Computed values

According to MACE-MPA-0+D3(BJ) (machine-learned potential), iodine incorporated on the tellurium sublattice in Ga₃InTeSe₃ (space group P3m1) (site fraction 1/4) has a substitution energy E_sub of -0.3 eV. At the HSE06 level, silicon incorporated on the tin sublattice in SnZnGe₂O₇ (space group C2) (site fraction 1/4) shows a calculated max. energy gap near EF of 4.165 eV and a calculated energy gap between occupied and unoccupied states of 4.165 eV.